ordinary Ge–Ge bond in the vicinity of the interface of nitrided GeO₂ with (001) germanium, 0.1 Å into the amorphous GeO2 from interface 2, at a site bonded to 3 Ge + 1 O | r2SCAN meta-GGA (remark: one site in one model; one charge is only metastable; not converged with the cell's size; the same calculation in HSE06 missed its lab check) | transition level above valence band of Ge (0/-1): 1.60 eV | transition level above valence band of Ge (-1/-2): 0.32 eV